Computed values

We ran r²SCAN on Mn₂Ni₄PdPt [Pmmm] (+2.25% isotropic strain within the (001) plane) and found that its N(E) within ~0.2 eV of EF is 0.560 states/eV per atom, its electron spin polarization in an energy window around EF is -34.13 %, its largest local spin magnetic moment μ_spin is 3.880 Bohr magnetons, its strain energy Es is 8.722 meV atom⁻¹ and its mean in-plane normal stress in the tension-positive convention is 4.601 GPa.
When ordered In₀.₅Ga₀.₅Bi [I-42d] (+1.2% isotropic strain within the (001) plane) is calculated with r²SCAN, the N(E) within ~0.2 eV of EF is 0.051 states/eV per atom, the strain energy Es is 1.631 meV atom⁻¹ and the mean in-plane normal stress in the tension-positive convention is 0.628 GPa.
When CuNiPdSi₃Y₃ [P-6] (+1.2% isotropic strain within the (0001) plane) is calculated with MS1, the N(E) within ~0.2 eV of EF is 0.289 states/eV per atom.
We ran TASK on Al₄Ni₂PtW [R3m] (+2.25% axial strain in the [11-20] direction) and found that its N(E) within ~0.2 eV of EF is 0.491 states/eV per atom.
When Ga₂IrLa [Cmcm] is calculated with TM, the N(E) within ~0.2 eV of EF is 0.649 states/eV per atom.
We ran r²SCAN on Co₃Pd₅ [P4/mmm] (+3% (001) biaxial strain, out-of-plane dimension fixed) and found that its N(E) within ~0.2 eV of EF is 0.796 states/eV per atom, its electron spin polarization in an energy window around EF is -65.40 %, its largest local spin magnetic moment μ_spin is 2.271 Bohr magnetons, its atomic orbital magnetic moment (most magnetic element) is 0.105 Bohr magnetons, its strain energy Es is 25.39 meV atom⁻¹ and its mean in-plane normal stress in the tension-positive convention is 8.852 GPa.
We ran HSE06 on FeCo8 [I4/mmm] (+2% uniaxial strain along [110], other dimensions held) and found that its N(E) within ~0.2 eV of EF is 0.275 states/eV per atom, its electron spin polarization in an energy window around EF is -28.91 % and its largest local spin magnetic moment μ_spin is 3.296 Bohr magnetons.
When WC-type NbN [P-6m2] (at 1.5 GPa) is calculated with r²SCAN, the N(E) within ~0.2 eV of EF is 0.090 states/eV per atom and the ΔH relative to P63/mmc is -240.8 meV atom⁻¹.
When MoNbC2 [P-6m2] (at 5 GPa) is calculated with PBEsol+SOC, the N(E) within ~0.2 eV of EF is 0.420 states/eV per atom and the avg. Fermi velocity vF is 4.239 10⁵ m/s.
When Al₂FeHf₂Ir₂Mn [P-4m2] is calculated with PBEsol+SOC, the N(E) within ~0.2 eV of EF is 0.658 states/eV per atom, the largest local spin magnetic moment μ_spin is 0.949 Bohr magnetons and the maximum absolute site-resolved orbital moment m_orb is 0.062 Bohr magnetons.
When CNb₂Si [P6₃/mmc] is calculated with rVV10, the N(E) within ~0.2 eV of EF is 0.351 states/eV per atom.
We ran vdW-DF-C09 on FePt₈ [I4/mmm] and found that its N(E) within ~0.2 eV of EF is 0.992 states/eV per atom, its electron spin polarization in an energy window around EF is -4.40 % and its largest local spin magnetic moment μ_spin is 3.232 Bohr magnetons.
When AgLi₈ [I4/mmm] is calculated with SCAN, the N(E) within ~0.2 eV of EF is 0.431 states/eV per atom.
When ordered Sn₀.₅Ge₁.₅Pb₃ [I-4m2] (-3% isotropic strain within the (001) plane) is calculated with r²SCAN, the N(E) within ~0.2 eV of EF is 0.162 states/eV per atom, the strain energy Es is 10.51 meV atom⁻¹ and the mean in-plane normal stress in the tension-positive convention is -1.499 GPa.
When Zr2CrAg [P4/mmm] (+2% biaxial strain in the (001) plane, other dimensions held) is calculated with rSCAN, the N(E) within ~0.2 eV of EF is 0.975 states/eV per atom and the avg. Fermi velocity vF is 3.098 10⁵ m/s.
We ran WC on ordered SrZn₁.₅Cd₂.₅ [P-4m2] and found that its N(E) within ~0.2 eV of EF is 0.545 states/eV per atom.
We ran WC on TiFeCoGe [F-43m] and found that its N(E) within ~0.2 eV of EF is 0.526 states/eV per atom, its avg. Fermi velocity vF is 2.140 10⁵ m/s, its electron spin polarization in an energy window around EF is 97.23 % and its largest local spin magnetic moment μ_spin is 0.636 Bohr magnetons.
When CoSi₂Ti₂ [C2/m] is calculated with LDA, the N(E) within ~0.2 eV of EF is 0.780 states/eV per atom.
We ran HSE06 on rock-salt InP (-1% isotropic strain within the (001) plane) and found that its N(E) within ~0.2 eV of EF is 0.407 states/eV per atom, its avg. Fermi velocity vF is 8.265 10⁵ m/s, its strain energy Es is 1.636 meV atom⁻¹ and its mean in-plane normal stress in the tension-positive convention is -1.604 GPa.
When Ir₂TiVY [I-4m2] (constrained to the YTiNbIr₂ lattice) is calculated with PBEsol, the N(E) within ~0.2 eV of EF is 0.761 states/eV per atom.
When CdIrRhTi [F-43m] is calculated with r2SCAN+SOC, the N(E) within ~0.2 eV of EF is 0.233 states/eV per atom and the avg. Fermi velocity vF is 3.664 10⁵ m/s.
We ran rSCAN on WAs2 [Cmc21] (-1% uniaxial strain along [001]) and found that its N(E) within ~0.2 eV of EF is 0.183 states/eV per atom.
We ran HISS on C₂Si₂U₃ [I4/mmm] (remark: doubtful: it relaxed to a cell whose proportions differ from the given one's by over 8%) and found that its N(E) within ~0.2 eV of EF is 0.294 states/eV per atom, its electron spin polarization in an energy window around EF is 21.09 % and its largest local spin magnetic moment μ_spin is 2.738 Bohr magnetons.
When AsMn₃ [Pm-3n] is calculated with PBEsol, the N(E) within ~0.2 eV of EF is 1.507 states/eV per atom, the electron spin polarization in an energy window around EF is 48.35 %, the isotropic shear modulus μ (Hill approximation) is 51.02 GPa, the isotropic Young's modulus in the Voigt–Reuss–Hill (VRH) scheme is 141.5 GPa, the elastic tensor component C11 is 255.1 GPa and the elastic tensor component C12 is 185.5 GPa.
We ran PBEsol on Ti5VAlC3 [R3m] and found that its N(E) within ~0.2 eV of EF is 0.620 states/eV per atom, its electron spin polarization in an energy window around EF is 6.31 % and its largest local spin magnetic moment μ_spin is 0.159 Bohr magnetons.
When Al₅Cu₃Pt₂ [P4/mmm] (+3.6% axial strain in the [110] direction) is calculated with r²SCAN, the N(E) within ~0.2 eV of EF is 0.264 states/eV per atom, the strain energy Es is 5.936 meV atom⁻¹ and the uniaxial stress (+ tensile, − compressive) is 4.499 GPa.
When CdNi₄Y [F-43m] (-0.5% isotropic strain within the (001) plane) is calculated with SCAN+rVV10, the N(E) within ~0.2 eV of EF is 0.643 states/eV per atom.
When MoNiRuW [Pmm2] is calculated with WC, the N(E) within ~0.2 eV of EF is 0.963 states/eV per atom and the avg. Fermi velocity vF is 3.431 10⁵ m/s.
We ran SCAN on In₄Sb₃Se [Cmmm] and found that its N(E) within ~0.2 eV of EF is 0.490 states/eV per atom.
We ran PBEsol on Co₂La₂Mg [Cmmm] (uniaxially strained by +2.4% along [001], zero transverse strain) and found that its N(E) within ~0.2 eV of EF is 1.142 states/eV per atom, its electron spin polarization in an energy window around EF is -27.14 %, its largest local spin magnetic moment μ_spin is 0.896 Bohr magnetons, its strain energy Es is 2.449 meV atom⁻¹ and its uniaxial stress (+ tensile, − compressive) is 1.717 GPa.
We ran LDA (VWN) on AsSeU [I4/mmm] and found that its N(E) within ~0.2 eV of EF is 2.041 states/eV per atom, its electron spin polarization in an energy window around EF is 78.59 % and its largest local spin magnetic moment μ_spin is 1.893 Bohr magnetons. Experimentally, AsSeU (ZrSiS type, P4/nmm) has an ordered moment of 1.5 μB (for U).
We ran r²SCAN on AuBiPb [P3m1] (constrained to the AuSnBi lattice) and found that its N(E) within ~0.2 eV of EF is 0.439 states/eV per atom and its avg. Fermi velocity vF is 11.54 10⁵ m/s.